DFT results

Q: What does DFT (PBE) give for Nb6RhSn (Pm-3)?
A: The crystal density is 8.99 g/cc, the E_hull (compound itself excluded from the hull) is 42 meV atom⁻¹, the cohesive energy per atom is 6.54 eV atom⁻¹ and the N(EF) is 1.55 per eV per atom.

Task: estimate the DFT (r2SCAN) result for CaLu2Ag2S5 (C2/m).
Answer: crystal density 6.02 g/cc, E_hull (compound itself excluded from the hull) 37 meV atom⁻¹ and cohesive energy per atom 4.79 eV atom⁻¹